Calculated properties

| Crystal | Case | Method | Result |
|---|---|---|---|
| gaseous SnF(OH)3 | name: fluorotrihydroxotin | ωB97M-V//ωB97X-D3(BJ) | tin 5s content of the orbital containing the added electron in the relaxed negative ion 33 %; oxygen 2p content of the orbital containing the added electron in the relaxed negative ion 25 %; tin 5p content of the orbital containing the added electron in the relaxed negative ion 24 %; fluorine 2p content of the orbital containing the added electron in the relaxed negative ion 9 %; excess-electron orbital weight outside the occupied free-atom shells (relaxed anion) 6 %; excess-electron orbital RMS radius (optimised anion) 1.9 Å |
| gaseous SnF4(PMe3) | name: tetrafluoro(trimethylphosphine)tin | ωB97M-V//ωB97X-D3(BJ) | tin 5s content of the orbital containing the added electron in the relaxed negative ion 37 %; fluorine 2p content of the orbital containing the added electron in the relaxed negative ion 23 %; tin 5p content of the orbital containing the added electron in the relaxed negative ion 20 %; phosphorus 3p content of the orbital containing the added electron in the relaxed negative ion 6 %; excess-electron orbital weight outside the occupied free-atom shells (relaxed anion) 5 %; excess-electron orbital RMS radius (optimised anion) 2.1 Å |
| gaseous SnF3I | name: trifluoroiodotin | ωB97M-V//ωB97X-D3(BJ) | tin 5s content of the orbital containing the added electron in the relaxed negative ion 36 %; iodine 5p content of the orbital containing the added electron in the relaxed negative ion 34 %; fluorine 2p content of the orbital containing the added electron in the relaxed negative ion 16 %; tin 5p content of the orbital containing the added electron in the relaxed negative ion 10 %; excess-electron orbital RMS radius (optimised anion) 2.3 Å |